{"formula": "IrNiSi", "sg": "F-43m", "case": "(110) surface, 15.4 Å film", "xc": "DFT (PBEsol)", "electron work function [eV]": 5.10}
{"formula": "La₃Au₂Ag₃", "sg": "P-62m", "case": "(10-10) surface, 6.4 Å thick", "xc": "HSE06 hybrid DFT", "remark": "doubtful", "density of states N(E) averaged over approximately E_F ± 0.2 eV [states/eV per atom]": 0.552}
{"formula": "calcium zirconium hexafluoride (CaZrF₆)", "sg": "Cmme", "case": "neutral Ca-on-Zr antisite defect, cell size N_atoms = 32", "xc": "r2SCAN meta-GGA", "remark": "doubtful: the cell's symmetry or starting geometry may have kept it from a lower structure", "max. atomic spin moment m_s [Bohr magnetons]": 0.304}
{"formula": "ErAu₂Sn", "sg": "I4/mmm", "xc": "HSE06 hybrid DFT", "density of states N(E) averaged over approximately E_F ± 0.4 eV [states/eV per atom]": 0.287, "near-E_F spin polarization [%]": 0.55, "max. atomic spin moment m_s [Bohr magnetons]": 3.033}